Simulation summary

Formula, System, Method, Remark, Fermi level above the amorphous InGaZnO₄ VBM at which charge states 0 and -1 have equal formation energy [eV]
"substitutional nitrogen (N_O) near the interface in an amorphous Al₂O₃-on-InGaZnO₄ stack, both layers amorphous", 2.5 Å into the amorphous InGaZnO4 from interface 1, r2SCAN, one site in one model; a metastable level in HSE06; the glass itself may hold the carrier; the same calculation in HSE06 missed its lab check, 0.87
Ga vacancy with added 2 H near the interface of amorphous SiO2 on amorphous InGaZnO4 (model 2), 2.4 Å into the amorphous InGaZnO4 from interface 1, HSE06, one site in one model; a metastable level; includes a wider rearrangement of the stack; this method missed its lab check, 0.70